DFT results

At the GGA-PBEsol level, orthorhombic NiLuSi2 (Cmcm) (r²SCAN meta-GGA geometry, axes labelled b, c, a from longest to shortest) shows a G/A (ballistic) across (001) of 0.593 ×10¹⁵ S/m², a G/A (ballistic) across (100) of 0.575 ×10¹⁵ S/m², a G/A (ballistic) across (010) of 0.450 ×10¹⁵ S/m², a G/A (ballistic) across (110) of 0.574 ×10¹⁵ S/m², a G/A (ballistic) across (101) of 0.576 ×10¹⁵ S/m² and a G/A (ballistic) across (011) of 0.590 ×10¹⁵ S/m².